Relaxed structures from a DFT study of N on As's site at the As core of the 30° Shockley partial in GaAs (F-43m)

They can include metastable forms and reference structures, such as a clean host or a free molecule. Learned potentials proposed many of the starting structures, and made any amorphous part.

The defect in the dipole's cell (As287Ga288N), relaxed in r2SCAN:
576
Lattice="21.4436 -19.6645 0.9696 20.3312 19.6645 -0.8532 0 0 16.0337" pbc="T T T"
As 12.495 9.396 -0.358
Ga 28.727 10.27 -0.287
As 17.178 6.117 -0.185
As 24.15 6.129 -0.154
Ga 19.499 6.931 -0.152
Ga 26.457 6.955 -0.206
As 19.486 9.39 -0.166
As 26.432 9.411 -0.212
Ga 14.825 10.205 -0.233
Ga 21.804 10.209 -0.161
As 14.857 12.67 -0.204
Ga 24.136 13.494 -0.157
As 21.905 2.85 -0.072
Ga 17.221 3.659 -0.115
Ga 24.212 3.674 -0.098
As 21.821 12.667 -0.125
Ga 17.188 13.481 -0.133
As 24.184 15.946 -0.081
Ga 22.012 0.396 0.046
As 17.258 15.94 -0.043
Ga 19.591 16.771 -0.018
Ga 14.991 0.39 0.076
Ga 26.861 -2.861 0.237
As 12.675 -0.423 0.189
Ga 12.905 -2.857 0.26
As 29.298 -6.943 0.403
As 31.645 -3.589 0.396
Ga 10.664 -6.066 0.478
Ga 31.626 -6.073 0.496
As 10.607 -3.607 0.49
As 8.387 -6.954 0.594
Ga 6.167 -2.886 0.699
Ga 34.001 -2.812 0.863
As 6.423 -0.445 0.882
Ga 4.124 0.403 0.969
As 41.225 -0.43 1.119
Ga 38.939 0.411 1.176
As 4.273 2.863 1.209
As 34.168 -0.369 1.291
Ga 6.646 3.621 1.299
As 6.664 6.099 1.388
Ga 34.492 3.752 1.509
As 34.528 6.195 1.54
Ga 8.995 6.918 1.557
Ga 11.331 10.246 1.618
As 11.312 2.687 1.698
As 32.192 2.996 1.678
As 13.649 6.065 1.722
Ga 29.907 7.015 1.671
As 29.887 9.456 1.69
Ga 13.648 3.578 1.799
Ga 27.677 3.685 1.849
As 27.621 6.144 1.788
Ga 15.979 6.904 1.803
Ga 22.988 6.944 1.85
As 15.987 9.374 1.783
As 22.97 9.402 1.839
Ga 18.313 10.196 1.834
Ga 25.282 10.235 1.801
As 25.295 12.694 1.835
As 18.413 2.85 1.907
As 25.379 2.857 1.909
Ga 20.728 3.665 1.917
As 20.674 6.122 1.858
As 18.342 12.66 1.872
Ga 20.665 13.483 1.888
Ga 23.059 16.775 1.949
As 23.212 -0.423 2.046
As 30.045 -0.41 1.951
Ga 25.514 0.402 2.008
As 20.732 15.942 1.974
As 16.204 -0.418 2.083
Ga 18.515 0.397 2.05
As 18.74 -16.79 2.215
Ga 21.057 -15.964 2.181
As 21.039 -3.689 2.187
Ga 16.36 -2.868 2.204
Ga 23.353 -2.877 2.191
Ga 11.209 0.196 2.169
As 21.118 -13.508 2.259
Ga 16.502 -12.666 2.315
Ga 23.442 -12.695 2.271
As 16.504 -10.216 2.335
As 23.459 -10.236 2.295
Ga 18.815 -9.407 2.293
Ga 25.787 -9.429 2.339
As 18.788 -6.953 2.272
As 25.774 -6.968 2.309
Ga 14.135 -6.123 2.341
Ga 21.102 -6.143 2.258
As 14.061 -3.676 2.281
As 28.054 -3.683 2.284
Ga 30.374 -2.824 2.321
Ga 11.858 -9.377 2.446
Ga 28.098 -6.142 2.38
Ga 32.171 0.655 2.381
As 30.454 -10.266 2.486
As 11.824 -6.922 2.455
As 32.795 -6.939 2.536
Ga 9.52 -2.545 2.507
N 9.543 -0.644 2.504
Ga 7.271 -6.114 2.621
As 7.303 -3.661 2.693
Ga 35.136 -6.155 2.757
As 35.194 -3.695 2.847
Ga 7.894 0.22 2.84
Ga 37.55 -2.894 2.937
As 2.913 -0.426 2.945
Ga 0.613 0.412 3.023
As 37.793 -0.44 3.158
Ga 35.509 0.366 3.26
As 7.85 2.725 3.289
As 35.622 2.855 3.464
Ga 10.155 3.599 3.616
As 10.167 6.079 3.601
Ga 33.374 7.014 3.554
As 12.496 9.399 3.648
Ga 31.085 3.854 3.69
As 31.049 6.27 3.678
Ga 12.49 6.921 3.699
Ga 28.733 10.244 3.716
As 14.894 2.83 3.84
As 28.841 2.864 3.841
As 17.174 6.111 3.822
Ga 26.46 6.955 3.797
As 19.485 9.387 3.84
As 26.43 9.408 3.795
Ga 14.824 10.212 3.774
Ga 21.803 10.208 3.846
As 14.85 12.678 3.804
As 21.907 2.85 3.93
Ga 17.219 3.653 3.888
Ga 24.211 3.669 3.906
As 24.154 6.126 3.851
Ga 19.496 6.928 3.854
As 21.821 12.666 3.882
Ga 17.182 13.484 3.877
Ga 24.136 13.494 3.854
As 24.186 15.948 3.939
As 19.734 -0.421 4.045
Ga 22.036 0.395 4.033
Ga 28.914 0.381 3.975
As 17.246 15.943 3.974
Ga 19.578 16.773 3.988
As 26.628 -0.423 4.053
Ga 14.978 0.381 4.063
As 22.211 -16.789 4.176
Ga 17.585 -15.965 4.233
Ga 24.55 -15.975 4.183
As 17.557 -3.688 4.2
As 24.533 -3.697 4.217
Ga 19.861 -2.873 4.175
As 12.655 -0.449 4.152
As 17.646 -13.507 4.302
As 24.603 -13.514 4.273
Ga 19.959 -12.688 4.268
Ga 26.942 -12.711 4.34
As 19.972 -10.231 4.294
Ga 15.344 -9.401 4.345
Ga 22.291 -9.418 4.293
As 15.315 -6.954 4.324
As 22.271 -6.962 4.27
Ga 24.593 -6.154 4.297
Ga 17.621 -6.14 4.273
Ga 12.908 -2.877 4.312
Ga 26.851 -2.87 4.252
As 13.036 -10.21 4.417
As 26.961 -10.242 4.357
As 29.301 -6.939 4.411
As 31.661 -3.587 4.4
Ga 29.292 -9.417 4.463
Ga 10.663 -6.094 4.473
Ga 31.631 -6.072 4.502
As 10.601 -3.63 4.475
As 8.385 -6.977 4.604
Ga 6.168 -2.875 4.735
As 6.45 -0.427 4.828
Ga 34.04 -2.849 4.855
Ga 4.135 0.403 4.938
Ga 32.252 0.651 4.866
As 41.19 -0.426 5.119
Ga 38.893 0.412 5.204
As 4.271 2.862 5.213
As 34.375 -0.434 5.285
Ga 6.639 3.623 5.267
As 6.662 6.1 5.372
Ga 34.511 3.757 5.48
As 34.534 6.198 5.535
As 32.227 2.976 5.64
Ga 8.991 6.919 5.567
Ga 11.329 10.246 5.625
As 11.377 2.769 5.714
As 13.672 6.102 5.734
Ga 29.902 7.013 5.71
As 29.887 9.449 5.71
Ga 13.703 3.632 5.816
Ga 27.668 3.686 5.827
As 27.614 6.142 5.796
Ga 15.999 6.924 5.812
As 15.995 9.387 5.788
As 22.957 9.386 5.847
Ga 18.32 10.201 5.841
Ga 25.267 10.202 5.812
As 25.26 12.651 5.849
As 30.239 -0.353 5.948
As 18.422 2.849 5.908
As 25.371 2.855 5.916
Ga 20.733 3.662 5.922
As 20.673 6.117 5.864
Ga 22.985 6.932 5.854
As 18.344 12.661 5.876
Ga 20.664 13.484 5.893
As 16.269 -0.427 6.036
Ga 18.563 0.397 6.027
Ga 25.478 0.399 6.04
As 20.722 15.942 5.977
Ga 23.04 16.781 5.953
As 23.187 -0.427 6.062
As 18.729 -16.789 6.225
Ga 21.05 -15.963 6.187
As 21.036 -3.69 6.193
Ga 16.399 -2.876 6.201
Ga 23.348 -2.879 6.199
Ga 11.61 0.347 6.247
As 21.113 -13.506 6.266
Ga 16.506 -12.665 6.317
Ga 23.438 -12.691 6.274
As 16.505 -10.217 6.34
As 23.459 -10.231 6.302
Ga 18.814 -9.407 6.3
Ga 25.788 -9.422 6.349
As 18.788 -6.955 6.278
As 25.78 -6.958 6.317
Ga 14.158 -6.162 6.34
Ga 21.1 -6.144 6.265
As 14.114 -3.717 6.276
As 28.076 -3.662 6.289
Ga 30.402 -2.787 6.32
Ga 11.874 -9.428 6.434
As 11.857 -6.99 6.419
Ga 28.108 -6.127 6.387
As 30.453 -10.266 6.495
As 32.791 -6.939 6.546
Ga 7.232 -6.198 6.635
Ga 9.542 -3.003 6.617
As 7.234 -3.765 6.72
Ga 35.13 -6.154 6.775
As 35.178 -3.692 6.88
As 2.891 -0.418 6.916
Ga 37.528 -2.88 6.952
Ga 0.602 0.415 6.998
Ga 7.356 0.396 6.976
As 37.711 -0.418 7.198
As 9.528 -0.628 7.292
Ga 35.412 0.448 7.34
As 7.77 2.824 7.317
As 35.599 2.908 7.484
Ga 10.157 3.581 7.642
As 10.157 6.068 7.61
Ga 33.375 6.989 7.562
Ga 31.085 3.73 7.678
As 31.069 6.18 7.677
Ga 12.486 6.922 7.709
As 12.493 9.4 7.657
Ga 28.724 10.231 7.729
As 14.942 2.843 7.849
As 28.81 2.884 7.84
As 17.19 6.126 7.831
Ga 26.453 6.939 7.81
As 26.425 9.389 7.805
Ga 14.826 10.207 7.782
As 14.854 12.671 7.81
Ga 28.994 0.438 7.913
As 21.907 2.847 7.94
Ga 17.25 3.671 7.896
Ga 24.211 3.668 7.916
As 24.147 6.121 7.861
Ga 19.508 6.935 7.863
As 19.486 9.391 7.85
Ga 21.801 10.205 7.856
As 21.806 12.661 7.893
Ga 17.184 13.482 7.88
Ga 24.118 13.48 7.865
As 24.146 15.933 7.945
As 26.69 -0.411 8.033
As 17.248 15.941 7.971
Ga 19.577 16.774 7.992
As 12.957 -0.465 8.145
As 19.727 -0.421 8.06
Ga 15.2 0.4 8.059
Ga 22.024 0.393 8.051
As 22.206 -16.788 8.179
Ga 17.582 -15.957 8.245
Ga 24.542 -15.967 8.187
As 17.566 -3.692 8.213
As 24.538 -3.689 8.225
Ga 19.867 -2.874 8.187
As 17.641 -13.5 8.314
As 24.599 -13.51 8.277
Ga 19.955 -12.685 8.277
Ga 26.942 -12.722 8.341
As 19.97 -10.227 8.304
Ga 22.29 -9.415 8.302
As 15.32 -6.97 8.34
As 22.272 -6.957 8.279
Ga 17.623 -6.145 8.283
Ga 24.595 -6.148 8.304
Ga 12.985 -2.924 8.295
Ga 26.858 -2.862 8.253
As 13.034 -10.233 8.43
As 26.961 -10.25 8.363
Ga 15.343 -9.418 8.357
As 29.297 -6.94 8.42
As 31.646 -3.587 8.412
Ga 29.289 -9.417 8.471
Ga 10.734 -6.301 8.478
Ga 31.626 -6.072 8.512
As 10.755 -3.899 8.492
As 8.393 -7.003 8.613
Ga 6.116 -2.894 8.742
Ga 34.003 -2.809 8.878
As 6.163 -0.43 8.926
Ga 3.923 0.429 8.995
As 41.212 -0.426 9.109
Ga 38.927 0.412 9.18
As 4.231 2.874 9.233
As 34.173 -0.367 9.307
Ga 6.604 3.657 9.312
As 6.647 6.123 9.401
Ga 34.49 3.756 9.529
As 34.524 6.2 9.563
Ga 8.99 6.918 9.58
Ga 11.329 10.249 9.635
As 11.43 2.795 9.709
As 32.191 2.996 9.696
As 13.687 6.122 9.738
Ga 29.906 6.997 9.689
As 29.893 9.432 9.708
As 9.588 -0.635 9.84
Ga 13.741 3.661 9.817
As 27.618 6.133 9.806
Ga 16.01 6.938 9.82
As 15.998 9.397 9.8
Ga 25.27 10.206 9.818
As 18.432 2.853 9.923
As 25.374 2.853 9.927
Ga 20.739 3.668 9.934
Ga 27.674 3.677 9.868
As 20.677 6.122 9.875
Ga 22.988 6.935 9.867
As 22.96 9.389 9.856
Ga 18.321 10.208 9.852
As 18.336 12.666 9.889
As 25.268 12.656 9.85
Ga 20.655 13.483 9.905
As 30.044 -0.409 9.97
Ga 25.506 0.398 10.028
As 20.703 15.94 9.992
Ga 23.017 16.773 9.967
As 16.316 -0.424 10.095
As 23.202 -0.423 10.068
Ga 11.783 0.377 10.101
Ga 18.595 0.402 10.067
As 18.732 -16.789 10.229
Ga 21.047 -15.96 10.192
As 21.038 -3.687 10.208
Ga 16.417 -2.877 10.219
Ga 23.351 -2.877 10.209
As 21.113 -13.504 10.273
Ga 16.5 -12.668 10.335
Ga 23.437 -12.69 10.283
As 23.455 -10.232 10.31
Ga 18.812 -9.407 10.312
As 18.786 -6.953 10.294
As 25.772 -6.967 10.325
Ga 21.1 -6.143 10.277
As 14.134 -3.719 10.301
As 28.052 -3.681 10.301
Ga 30.373 -2.823 10.338
As 16.501 -10.218 10.358
Ga 25.785 -9.429 10.354
Ga 14.167 -6.167 10.355
Ga 28.096 -6.14 10.397
Ga 9.582 -3.026 10.448
Ga 32.173 0.655 10.399
As 30.452 -10.265 10.503
Ga 11.888 -9.464 10.469
As 11.884 -7.039 10.478
As 32.794 -6.937 10.553
Ga 7.242 -6.187 10.635
As 7.257 -3.748 10.698
Ga 35.136 -6.154 10.774
As 35.193 -3.693 10.864
Ga 7.503 0.361 10.879
Ga 37.548 -2.892 10.955
As 2.793 -0.427 10.977
Ga 0.524 0.419 11.049
As 37.799 -0.437 11.177
Ga 35.513 0.367 11.279
As 7.816 2.797 11.304
As 35.62 2.858 11.484
As 10.166 6.062 11.611
Ga 33.376 7.012 11.592
Ga 10.19 3.57 11.651
Ga 31.085 3.853 11.711
As 31.049 6.268 11.701
Ga 12.49 6.926 11.716
As 12.495 9.403 11.665
Ga 28.735 10.23 11.731
As 17.189 6.126 11.84
Ga 26.459 6.949 11.816
As 26.43 9.399 11.811
Ga 14.825 10.216 11.792
As 14.848 12.681 11.823
As 14.934 2.849 11.86
As 28.84 2.864 11.861
Ga 17.246 3.67 11.906
Ga 24.21 3.667 11.927
As 24.153 6.123 11.87
Ga 19.507 6.936 11.872
As 19.488 9.392 11.858
Ga 21.803 10.208 11.864
As 21.813 12.664 11.898
Ga 17.18 13.486 11.898
Ga 24.126 13.487 11.867
As 24.169 15.941 11.939
Ga 28.912 0.381 11.995
As 21.906 2.85 11.952
As 17.24 15.945 11.995
Ga 19.57 16.775 12.014
As 19.734 -0.417 12.097
As 26.624 -0.423 12.073
Ga 15.125 0.399 12.067
Ga 22.035 0.396 12.067
As 22.185 -16.786 12.194
Ga 24.52 -15.959 12.206
As 17.566 -3.685 12.239
As 24.53 -3.697 12.238
Ga 19.868 -2.871 12.204
As 12.856 -0.436 12.154
Ga 17.584 -15.964 12.253
As 17.645 -13.505 12.324
As 24.591 -13.503 12.292
Ga 19.958 -12.688 12.288
As 19.97 -10.23 12.314
Ga 22.289 -9.418 12.313
As 22.268 -6.961 12.291
Ga 24.591 -6.155 12.315
Ga 17.623 -6.138 12.301
Ga 12.953 -2.891 12.283
Ga 26.848 -2.87 12.271
Ga 26.932 -12.705 12.364
As 26.958 -10.238 12.376
Ga 15.344 -9.403 12.374
As 15.318 -6.956 12.365
As 29.301 -6.939 12.428
As 31.661 -3.586 12.418
As 13.037 -10.215 12.477
Ga 29.292 -9.416 12.482
Ga 10.715 -6.198 12.469
Ga 31.631 -6.072 12.52
As 10.693 -3.772 12.468
As 8.4 -6.996 12.612
Ga 6.145 -2.877 12.732
Ga 34.041 -2.849 12.874
As 6.268 -0.421 12.872
Ga 32.255 0.649 12.884
Ga 3.999 0.413 12.963
As 41.176 -0.425 13.171
Ga 38.882 0.41 13.239
As 4.244 2.866 13.225
As 34.38 -0.434 13.304
Ga 6.618 3.633 13.3
As 6.655 6.107 13.398
Ga 34.512 3.757 13.506
As 34.536 6.198 13.569
Ga 8.994 6.911 13.581
Ga 11.328 10.245 13.645
As 9.436 -0.571 13.678
As 11.409 2.784 13.728
As 32.229 2.976 13.66
As 13.68 6.118 13.747
Ga 29.903 7.022 13.732
As 29.887 9.461 13.736
Ga 13.712 3.654 13.824
Ga 27.668 3.689 13.847
As 27.616 6.147 13.817
Ga 16.004 6.934 13.827
As 15.999 9.395 13.807
Ga 25.271 10.211 13.825
As 18.418 2.852 13.937
As 25.372 2.857 13.937
Ga 20.731 3.663 13.946
As 20.673 6.119 13.885
Ga 22.986 6.936 13.874
As 22.961 9.39 13.864
Ga 18.323 10.206 13.86
As 18.347 12.665 13.896
As 25.269 12.661 13.855
Ga 20.668 13.486 13.913
As 30.24 -0.353 13.964
As 20.73 15.944 13.996
Ga 23.052 16.781 13.97
As 16.231 -0.414 14.125
As 23.185 -0.426 14.093
Ga 11.6 0.336 14.124
Ga 18.537 0.399 14.085
Ga 25.476 0.401 14.064
As 18.725 -16.79 14.246
Ga 21.044 -15.963 14.213
As 21.034 -3.689 14.223
Ga 16.385 -2.865 14.23
Ga 23.347 -2.879 14.222
As 21.112 -13.506 14.288
Ga 16.507 -12.663 14.341
Ga 23.437 -12.69 14.3
As 23.459 -10.23 14.322
Ga 18.814 -9.405 14.323
As 18.786 -6.952 14.307
As 25.781 -6.959 14.336
Ga 21.099 -6.143 14.288
As 14.093 -3.687 14.307
As 28.076 -3.663 14.306
Ga 30.402 -2.788 14.337
As 16.504 -10.213 14.369
Ga 25.789 -9.423 14.37
Ga 14.143 -6.134 14.368
Ga 28.109 -6.128 14.404
As 30.453 -10.271 14.51
Ga 11.865 -9.387 14.49
As 11.836 -6.938 14.503
Ga 9.535 -2.847 14.458
As 32.791 -6.94 14.565
Ga 7.241 -6.175 14.63
As 7.263 -3.745 14.694
Ga 35.13 -6.155 14.795
As 35.178 -3.693 14.9
Ga 7.584 0.353 14.907
Ga 37.529 -2.882 14.977
As 2.904 -0.422 14.988
Ga 0.613 0.413 15.055
As 37.711 -0.421 15.232
As 7.791 2.804 15.315
Ga 35.413 0.443 15.364
As 35.604 2.902 15.504
As 10.16 6.063 15.622
Ga 33.371 7.008 15.59
Ga 10.15 3.573 15.652
Ga 31.087 3.735 15.696
As 31.069 6.188 15.697
Ga 12.483 6.916 15.726
Ga 28.998 0.441 15.929
As 14.902 2.839 15.868
As 28.813 2.887 15.858
As 26.696 -0.411 16.049
As 19.709 -0.419 16.101
As 22.211 -16.789 16.201
Ga 24.549 -15.972 16.213
As 17.546 -3.683 16.244
As 24.542 -3.69 16.243
Ga 19.852 -2.872 16.212
Ga 17.584 -15.96 16.268
As 17.645 -13.502 16.333
As 24.603 -13.513 16.301
Ga 19.959 -12.686 16.299
As 19.975 -10.229 16.322
Ga 22.293 -9.416 16.322
As 22.275 -6.959 16.298
Ga 17.612 -6.136 16.306
Ga 24.597 -6.148 16.322
Ga 26.947 -12.727 16.372
As 26.963 -10.253 16.385
Ga 15.336 -9.398 16.38
As 15.304 -6.947 16.368
As 13.026 -10.206 16.47
Ga 29.291 -9.42 16.488
